First-principles data

Task: estimate the r²SCAN+rVV10 result for Rb8Hg4InSn2VTe16 (P-42m).
Answer: net moment 0.00 μB/atom